Computed values

## KNa2Sb (Fm-3m)
DFT (r2SCAN) results
shear modulus: 15 GPa
Young's modulus: 37 GPa

## hexagonal Zr$_6$MnBi$_2$ (P$\bar{6}$2m)
DFT (r2SCAN) results
shear modulus: 51 GPa
Young's modulus: 132 GPa

## tetragonal CaLa$_2$Sb$_2$ (P4/mbm)
r²SCAN+rVV10 results
shear modulus: 35 GPa
Young's modulus: 87 GPa

## rhombohedral BiCuP$_2$Se$_6$ (R$\bar{3}$)
r²SCAN+rVV10 results
shear modulus: 15 GPa
Young's modulus: 38 GPa

## CuMn2O6 (P-31m)
r²SCAN+U results
shear modulus: 76 GPa
Young's modulus: 199 GPa

## rhombohedral La$_4$ON$_2$ (R$\bar{3}$m)
DFT (PBEsol) results
shear modulus: 22 GPa
Young's modulus: 58 GPa

## WRe2B (Cmcm)
DFT (r2SCAN) results
shear modulus: 193 GPa
Young's modulus: 495 GPa

## Zr9Co7In14 (Fm-3m)
DFT (r2SCAN) results
shear modulus: 56 GPa
Young's modulus: 142 GPa

## orthorhombic Sc$_7$Ni$_2$Te$_2$ (Imm2)
r²SCAN+rVV10 results
shear modulus: 40 GPa
Young's modulus: 104 GPa

## triclinic Mg$_3$Fe$_4$V$_6$O$_{24}$ (P$\bar{1}$)
r²SCAN+U results
shear modulus: 46 GPa
Young's modulus: 120 GPa

## monoclinic GdTa$_4$O$_{12}$ (Pm)
DFT (r2SCAN) results
shear modulus: 71 GPa
Young's modulus: 176 GPa

## orthorhombic BaCr$_2$O$_4$ (Pmmn)
DFT (r2SCAN) results
shear modulus: 50 GPa
Young's modulus: 134 GPa

## tetragonal NiPdGe (P4/nmm)
DFT (r2SCAN) results
shear modulus: 58 GPa
Young's modulus: 157 GPa

## monoclinic ZnCrF$_5$ (C2/c)
r²SCAN+U results
shear modulus: 35 GPa
Young's modulus: 88 GPa